Q: What does HSE06 give for wurtzite AlN co-doped with B (8.33% of cation sites) and Gd (8.33% of cation sites) (zero stress, one Al40B4Gd4N48 special quasirandom structure (SQS)) (remark: the same calculation in r2SCAN+rVV10 missed its lab check)?
A: The thickness-extensional coupling factor squared, k_t² is 8.8 %.

Task: estimate the PBEsol result for Si-doped wurtzite Al0.75Sc0.25N with Si on 6.25% of cation sites and charge-compensating vacancies on 2.08% of cation sites ((0001) film, +2% epitaxial strain, one Al32Sc12Si3N48 SQS supercell) (remark: the same calculation in r2SCAN+rVV10 missed its lab check).
Answer: thickness-extensional coupling factor squared, k_t² 31.0 %

Task: estimate the LDA result for wurtzite ZnO with Be on 4.17% of the cation sites (stress-free, one quasi-random Zn46Be2O48 cell) (remark: not checked against measurements).
Answer: thickness-extensional coupling factor squared, k_t² 7.2 %

Task: estimate the LDA result for wurtzite GaN with Y on 33.3% of the cation sites ((0001) film at +3% biaxial strain, one quasi-random Ga32Y16N48 cell) (remark: not checked against measurements).
Answer: thickness-extensional coupling factor squared, k_t² 15.7 %

Q: What does PBEsol give for wurtzite GaN co-doped with Mg (16.7% of cation sites) and Zr (16.7% of cation sites) (zero stress, one Ga32Mg8Zr8N48 special quasirandom structure (SQS)) (remark: not checked against measurements)?
A: The thickness-extensional coupling factor squared, k_t² is 10.0 %.

Q: What does r²SCAN+rVV10 give for wurtzite Al0.75Sc0.25N with Ga on 16.7% of the cation sites ((0001) film at -1% biaxial strain, one quasi-random Al28Sc12Ga8N48 cell) (remark: this method missed its lab check)?
A: The thickness-extensional coupling factor squared, k_t² is 9.4 %.

Q: What does PBEsol give for wurtzite Al0.75Sc0.25N co-doped with Mg (8.33% of cation sites) and Hf (8.33% of cation sites) (zero stress, one Al28Sc12Hf4Mg4N48 special quasirandom structure (SQS)) (remark: the same calculation in r2SCAN+rVV10 missed its lab check)?
A: The thickness-extensional coupling factor squared, k_t² is 29.2 %.

Q: What does LDA give for Y-doped wurtzite GaN with Y on 16.7% of cation sites ((0001) film, -2% epitaxial strain, one Ga40Y8N48 SQS supercell) (remark: not checked against measurements)?
A: The thickness-extensional coupling factor squared, k_t² is 2.5 %.